BNi (space group C2/c, monoclinic), Ga<sub>B</sub> defect, substitution level 1/16 by MS-B86bl → DOS within ~0.4 eV of E<sub>F</sub> 0.439 states/eV per atom
InPt<sub>9</sub>Ti<sub>2</sub> (space group P4/mmm, tetragonal) by DFT (r2SCAN) → DOS within ~0.4 eV of E<sub>F</sub> 0.391 states/eV per atom